First-principles data

When InMe3 adsorbed on bare anatase TiO2(101) (molecularly adsorbed at 0.86 per nm²) is calculated with HSE06-D3//r²SCAN+rVV10 (remark: not checked against measurements), the binding energy to the surface (negative if bound) is -1.28 eV.